Calculated properties

[r2SCAN meta-GGA] half-Heusler ScPdBi in F-43m: phonon free energy Fph(50 K) = 25 meV per atom, phonon free energy Fph(100 K) = 20 meV per atom, phonon free energy Fph(200 K) = -3 meV per atom, phonon free energy Fph(298 K) = -37 meV per atom, phonon free energy Fph(600 K) = -185 meV per atom, phonon free energy Fph(1000 K) = -441 meV per atom
[r2SCAN meta-GGA] Zr(AsO4)F in C2/m: phonon free energy Fph(50 K) = 73 meV per atom, phonon free energy Fph(100 K) = 72 meV per atom, phonon free energy Fph(200 K) = 63 meV per atom, phonon free energy Fph(298 K) = 47 meV per atom, phonon free energy Fph(600 K) = -36 meV per atom, phonon free energy Fph(1000 K) = -201 meV per atom
[r2SCAN meta-GGA] SrGaF5 in C2/c: phonon free energy Fph(50 K) = 48 meV per atom, phonon free energy Fph(100 K) = 45 meV per atom, phonon free energy Fph(200 K) = 31 meV per atom, phonon free energy Fph(298 K) = 8 meV per atom, phonon free energy Fph(600 K) = -103 meV per atom, phonon free energy Fph(1000 K) = -307 meV per atom
[r2SCAN meta-GGA] thortveitite-type erbium disilicate: phonon free energy Fph(50 K) = 83 meV per atom, phonon free energy Fph(100 K) = 82 meV per atom, phonon free energy Fph(200 K) = 73 meV per atom, phonon free energy Fph(298 K) = 59 meV per atom, phonon free energy Fph(600 K) = -20 meV per atom, phonon free energy Fph(1000 K) = -176 meV per atom
[r2SCAN+rVV10] cubic NdPdBi in F-43m: phonon free energy Fph(50 K) = 19 meV per atom, phonon free energy Fph(100 K) = 12 meV per atom, phonon free energy Fph(200 K) = -16 meV per atom, phonon free energy Fph(298 K) = -55 meV per atom, phonon free energy Fph(600 K) = -221 meV per atom, phonon free energy Fph(1000 K) = -501 meV per atom
[r2SCAN+rVV10] monoclinic AgCdAlTe3 in Cm: phonon free energy Fph(50 K) = 22 meV per atom, phonon free energy Fph(100 K) = 14 meV per atom, phonon free energy Fph(200 K) = -15 meV per atom, phonon free energy Fph(298 K) = -55 meV per atom, phonon free energy Fph(600 K) = -222 meV per atom, phonon free energy Fph(1000 K) = -502 meV per atom
[r2SCAN meta-GGA] orthorhombic SrAg2SiS4 in I222: phonon free energy Fph(50 K) = 35 meV per atom, phonon free energy Fph(100 K) = 30 meV per atom, phonon free energy Fph(200 K) = 8 meV per atom, phonon free energy Fph(298 K) = -24 meV per atom, phonon free energy Fph(600 K) = -163 meV per atom, phonon free energy Fph(1000 K) = -407 meV per atom
[r2SCAN+rVV10] monoclinic Ag2Ga2Te3Se in C2: phonon free energy Fph(50 K) = 21 meV per atom, phonon free energy Fph(100 K) = 13 meV per atom, phonon free energy Fph(200 K) = -15 meV per atom, phonon free energy Fph(298 K) = -55 meV per atom, phonon free energy Fph(600 K) = -221 meV per atom, phonon free energy Fph(1000 K) = -502 meV per atom
[r2SCAN meta-GGA] cubic TiCoBi in F-43m: phonon free energy Fph(50 K) = 34 meV per atom, phonon free energy Fph(100 K) = 30 meV per atom, phonon free energy Fph(200 K) = 13 meV per atom, phonon free energy Fph(298 K) = -15 meV per atom, phonon free energy Fph(600 K) = -142 meV per atom, phonon free energy Fph(1000 K) = -371 meV per atom
[r2SCAN meta-GGA] LiHoO2 in P21/c: phonon free energy Fph(50 K) = 62 meV per atom, phonon free energy Fph(100 K) = 61 meV per atom, phonon free energy Fph(200 K) = 51 meV per atom, phonon free energy Fph(298 K) = 34 meV per atom, phonon free energy Fph(600 K) = -54 meV per atom, phonon free energy Fph(1000 K) = -228 meV per atom
[r2SCAN meta-GGA] orthorhombic NiCu3 in Cmmm: phonon free energy Fph(50 K) = 34 meV per atom, phonon free energy Fph(100 K) = 32 meV per atom, phonon free energy Fph(200 K) = 17 meV per atom, phonon free energy Fph(298 K) = -9 meV per atom, phonon free energy Fph(600 K) = -132 meV per atom, phonon free energy Fph(1000 K) = -353 meV per atom
[r2SCAN meta-GGA] wurtzite-derived zinc titanium nitride: phonon free energy Fph(50 K) = 72 meV per atom, phonon free energy Fph(100 K) = 71 meV per atom, phonon free energy Fph(200 K) = 63 meV per atom, phonon free energy Fph(298 K) = 48 meV per atom, phonon free energy Fph(600 K) = -33 meV per atom, phonon free energy Fph(1000 K) = -195 meV per atom
[r2SCAN meta-GGA] monoclinic Ag2Nb4O11 in Cc: phonon free energy Fph(50 K) = 62 meV per atom, phonon free energy Fph(100 K) = 60 meV per atom, phonon free energy Fph(200 K) = 47 meV per atom, phonon free energy Fph(298 K) = 27 meV per atom, phonon free energy Fph(600 K) = -71 meV per atom, phonon free energy Fph(1000 K) = -256 meV per atom
[r2SCAN+rVV10] In4Se3S2 in C2/m: phonon free energy Fph(50 K) = 24 meV per atom, phonon free energy Fph(100 K) = 18 meV per atom, phonon free energy Fph(200 K) = -6 meV per atom, phonon free energy Fph(298 K) = -42 meV per atom, phonon free energy Fph(600 K) = -196 meV per atom, phonon free energy Fph(1000 K) = -459 meV per atom
[r2SCAN+rVV10] MgGa2Te4 in I-42m: phonon free energy Fph(50 K) = 24 meV per atom, phonon free energy Fph(100 K) = 18 meV per atom, phonon free energy Fph(200 K) = -8 meV per atom, phonon free energy Fph(298 K) = -44 meV per atom, phonon free energy Fph(600 K) = -201 meV per atom, phonon free energy Fph(1000 K) = -468 meV per atom
[r2SCAN+U] LiInMo3O8 in P3m1: phonon free energy Fph(50 K) = 77 meV per atom, phonon free energy Fph(100 K) = 76 meV per atom, phonon free energy Fph(200 K) = 70 meV per atom, phonon free energy Fph(298 K) = 57 meV per atom, phonon free energy Fph(600 K) = -15 meV per atom, phonon free energy Fph(1000 K) = -165 meV per atom
[r2SCAN meta-GGA] orthorhombic AgMg2F5 in Cmcm: phonon free energy Fph(50 K) = 51 meV per atom, phonon free energy Fph(100 K) = 49 meV per atom, phonon free energy Fph(200 K) = 37 meV per atom, phonon free energy Fph(298 K) = 16 meV per atom, phonon free energy Fph(600 K) = -87 meV per atom, phonon free energy Fph(1000 K) = -281 meV per atom
[r2SCAN meta-GGA] fluornatrocoulsellite (Na3CaMg3AlF14): phonon free energy Fph(50 K) = 55 meV per atom, phonon free energy Fph(100 K) = 53 meV per atom, phonon free energy Fph(200 K) = 43 meV per atom, phonon free energy Fph(298 K) = 24 meV per atom, phonon free energy Fph(600 K) = -72 meV per atom, phonon free energy Fph(1000 K) = -257 meV per atom
[r2SCAN+U] monoclinic BaTiF5 in C2/c: phonon free energy Fph(50 K) = 43 meV per atom, phonon free energy Fph(100 K) = 40 meV per atom, phonon free energy Fph(200 K) = 23 meV per atom, phonon free energy Fph(298 K) = -4 meV per atom, phonon free energy Fph(600 K) = -125 meV per atom, phonon free energy Fph(1000 K) = -344 meV per atom
[r2SCAN meta-GGA] RbSO2F in P21/m: phonon free energy Fph(50 K) = 60 meV per atom, phonon free energy Fph(100 K) = 54 meV per atom, phonon free energy Fph(200 K) = 34 meV per atom, phonon free energy Fph(298 K) = 5 meV per atom, phonon free energy Fph(600 K) = -120 meV per atom, phonon free energy Fph(1000 K) = -341 meV per atom
[r2SCAN+rVV10] monoclinic AgAlP2Se6 in C2: phonon free energy Fph(50 K) = 34 meV per atom, phonon free energy Fph(100 K) = 29 meV per atom, phonon free energy Fph(200 K) = 8 meV per atom, phonon free energy Fph(298 K) = -23 meV per atom, phonon free energy Fph(600 K) = -162 meV per atom, phonon free energy Fph(1000 K) = -403 meV per atom
[r2SCAN+rVV10] triclinic Cu(SCN)2 (copper(II) thiocyanate) in P-1: phonon free energy Fph(50 K) = 88 meV per atom, phonon free energy Fph(100 K) = 85 meV per atom, phonon free energy Fph(200 K) = 72 meV per atom, phonon free energy Fph(298 K) = 50 meV per atom, phonon free energy Fph(600 K) = -49 meV per atom, phonon free energy Fph(1000 K) = -233 meV per atom
[r2SCAN meta-GGA] rhombohedral Hf5Al2C3 in R-3m: phonon free energy Fph(50 K) = 54 meV per atom, phonon free energy Fph(100 K) = 52 meV per atom, phonon free energy Fph(200 K) = 39 meV per atom, phonon free energy Fph(298 K) = 17 meV per atom, phonon free energy Fph(600 K) = -88 meV per atom, phonon free energy Fph(1000 K) = -283 meV per atom
[r2SCAN meta-GGA] hexagonal BaHfSi3O9 in P-6c2: phonon free energy Fph(50 K) = 87 meV per atom, phonon free energy Fph(100 K) = 85 meV per atom, phonon free energy Fph(200 K) = 77 meV per atom, phonon free energy Fph(298 K) = 62 meV per atom, phonon free energy Fph(600 K) = -16 meV per atom, phonon free energy Fph(1000 K) = -172 meV per atom